formula & space group & case & functional & remark & result \\
\hline
amorphous In2O3 & - & reaction In-O + H2S → In-SH + H-O of one molecule with one In-O bond, at one 2.1 Å bond picked as typical, with the attacked In bonded to 5 O, and the leaving O to 4 In at angles of 99°, 106° and 126° to the bond, at the transition state & r²SCAN+rVV10 & a learned potential made the glass; other bonds change too & imaginary wavenumber ν̃‡ with the spectator glass atoms fixed 539 cm⁻¹; r(In_attacked–O_leaving) 2.32 Å; In–S distance (attacked atom to the molecule's S) 2.83 Å; interatomic distance between the reacting molecule's S and the migrating H 1.41 Å; r(leaving O···transferred H) 1.64 Å \\
wurtzite AlN & No. 186 & defect pair of C replacing N and Li replacing Al, charge -2, spin 1/2, about C3v symmetry, nucleus: Li with 3 N at 1.99 to 2.00 Å and 1 C at 2.21 Å, part of the defect, 2.21 Å from the atom with the most spin & DFT-HSE06 & - & Np↑ − Np↓ in the atom's PAW sphere 0.008 electrons \\
amorphous oxide with a metal composition of In:Ga:Zn = 1:3:6 & - & Zn atom (bonded to 4 O and 1 H; to 4 O without the defect; 2.00 Å from the defect) at interstitial H (charge -1; as H on metal; nearest metals Zn at 1.7 Å, Zn at 1.9 Å, Zn at 2.0 Å, Zn at 3.1 Å and Zn at 3.4 Å) & LAK on r²SCAN geometries & such values missed their lab check; a learned potential made the glass; usually not the lowest form at this charge; includes a lasting rearrangement of the glass & zinc-67 quadrupolar coupling C_Q -26.0 MHz \\
the reaction HCOOH* → HCO* + OH* on Mo(110) precovered with 2.3 acac per nm² & - & 1.75 nm² cell, acac: acetylacetonate & r²SCAN+rVV10//rev-vdW-DF2 & not checked against measurements; the layer rearranges into a higher form than its reference, and a lower one may exist; the layer rearranges into a lower form than its reference; the layer has a lower arrangement that the search missed & ΔE_rxn (species adsorbed separately) -1.47 eV \\
adsorbate-free rutile-type SnO2(110) & - & ordered monolayer of the phosphonic acid C4H11O3P (R-PO(OH)2 → RPO3H* + H*, R = butyl, H* on a surface anion), molecular coverage 3.11 nm⁻², 2 per periodic cell & rev-vdW-DF2 & sensitive to the slab's thickness; a proton has passed between the heads, so the equation gives their average form & number of gauche defects in the tails 0 per cell; mean number of surface anchoring bonds 1.5 per molecule; avg. bond length, adsorbate O to substrate Sn 2.10 Å \\
the reaction SiH3CH3* → SiH2CH3* + H* on Ni-terminated δ-Ni2Si(100) (axes b < a < c) precovered with 13.4 Si per nm² & - & 1.05 nm² cell & RPBE//rev-vdW-DF2 & not checked against measurements; the surface itself rearranges & ΔE_rxn (species adsorbed separately) -1.33 eV \\
Ru(0001) with 1 ML of H in fcc sites & - & C atom (in C12H33HfN4, which has no bond to the surface; bonded to 3 H and N; C-N 1.46 Å) of reacted Hf(NEtMe)4 (turned into C12H33HfN4 (with H from the slab, with no bond to the surface)), coverage = 0.63/nm2 & r²SCAN on r²SCAN+rVV10 geometries & other products may be lower & ground-state Bader charge of C 0.35 e \\
alpha-quartz GeO2 & P3121 & P on Ge's site next to a vacancy of O, charge -1, atom: O with 1 P at 1.48 Å, part of the defect & HSE06 ΔSCF on r²SCAN geometries & such values missed their lab check & ΔEB(O 1s) relative to the perfect crystal -1.41 eV \\
hydroxylated (001) surface of monoclinic ZrO2 with 7.5 bridging OH groups per nm² & - & surface O atom (bonded to H and 2 Zr; accepting an H bond from O, donating an H bond to O; 0.2 Å below the adsorbate-free surface's top heavy atom) beside reacted acetylacetone (enol) (split into C5H7O2 (on Zr) and H (on O)), coverage = 0.93/nm2 & r²SCAN ΔSCF on r²SCAN+rVV10 geometries & its lab check passed, but had no case like this; other products may be lower & binding energy Eb of the oxygen 1s level with respect to the vacuum level of the surface without adsorbates (calibrated to one measured line) 536.03 eV; O 1s CLS relative to the substrate component 1.01 eV; initial-state term of ΔEB(O 1s) relative to the substrate line 0.22 eV; final-state relaxation term in BE(O 1s) − BE(substrate O 1s) 0.79 eV \\
4H-CSi & - & defect pair of P replacing Si and Ti replacing Si, most favourable atomic arrangement for each defect charge & DFT-r2SCAN & not checked against measurements & (+/0) defect level above the top of the valence band 2.16 eV; rate of change with pressure of ET − EV for the (+1/0) level 10 meV/GPa; d(EC − ET)/dp, +1/0 level -8 meV/GPa \\
an O vacancy with added H near the interface of amorphous Al2O3 on β-Ga2O3(-201) & - & 5.0 Å into the amorphous Al2O3 from interface 1 & DFT-r2SCAN & one site in one model; shallow levels aren't counted; the passivant doesn't stay bonded at the defect & stable charge state at EF = VBM of β-Ga2O3 3 e; equilibrium charge state for EF at EC of β-Ga2O3 1 e \\
ZnF2(110) & - & ligand transfer F* + B(CH3)3 → CH3* + BF(CH3)2, which hands CH3 to a top Zn atom (originally bonded to 5 F), 1.65 nm² cell & r²SCAN+rVV10 & - & zero-point energy contribution to the activation energy from the adsorbed state -0.04 eV; zero-point vibrational energy correction to the TS energy, with separated reactants as the zero of energy -0.03 eV; ZPE correction to the adsorption energy before reaction 0.01 eV; zero-point vibrational energy correction to the overall reaction energy, separated reactants to separated products -0.02 eV \\
α-Al2O3 & R-3c & Si on Al's site next to interstitial H, net spin 0 μB at charge +2 and 1 μB at charge +1 & DFT-r2SCAN & it has rearranged away from the named sites; one charge is never the lowest (negative U); the pair isn't bound at some charges; other motions may carry the capture; one vibration describes it poorly; from an extrapolated curve; such barriers missed their lab check, and real ones can be far lower & Marcus-theory energy barrier to hole capture, initial charge +1 0.03 eV \\
shorted FeCAP made of (001)-oriented Pca21 ZrO2 and (111)-oriented, zirconium-terminated ZrN electrodes & - & 8 cation layers, rock-salt ZrN strained to match the film, abrupt interfaces, single domain, polarization referenced to cubic fluorite & RPBE on r²SCAN+rVV10 geometries & the same calculation in r2SCAN+rVV10 missed its lab check; the electrode is strained by up to 6.2%; a band edge is near the Fermi level in r2SCAN+rVV10, so carriers may spill into the film; electrons in the film probably pin an interface's barrier; includes any change in the interface's bonding & electron barrier change ΔΦn upon polarization switching (away from the electrode minus toward it) 0.54 eV \\
Si (Fd-3m) with In on 0.781% of the Si sites (3.9×10²⁰ cm⁻³) & - & periodic array of neutral dopants, at the undoped r2SCAN lattice, no spin-orbit coupling & HSE06 on r²SCAN geometries & not checked against measurements & Fermi-surface spectral weight of the unfolded band 68 %; fraction of the band's weight on indium at the Fermi surface 9.1 %; wavefunction weight of the undoped band on the replaced atom at kF 0.8 % \\
Al(CH3)Cl* → Al(CH3)* + Cl* on the Al-terminated NiAl(100) surface & - & - & harmonic transition-state theory on optB88-vdW//rev-vdW-DF2 & the same calculation in rev-vdW-DF2 missed its lab check on barriers & lg(k_fwd/s⁻¹) at 200 °C 12.1; lg(k_fwd/s⁻¹) at 300 °C 12.3; lg(k_fwd/s⁻¹) at 400 °C 12.4; log10 of the reverse rate constant in s⁻¹ at 300 °C, per site at unit coverages 7.2 \\